Simulation summary

| Formula | Symmetry | System | Functional | Remark | Strain energy Es [meV atom⁻¹] | Uniaxial tensile stress (negative in compression) [GPa] |
|---|---|---|---|---|---|---|
| NiAs-type AlAs | P63/mmc | +1% uniaxial strain along [0001] | GFN1-xTB (tight binding) | doubtful: it relaxed to a cell whose proportions differ from the given one's by over 8% | 0.881 | 1.276 |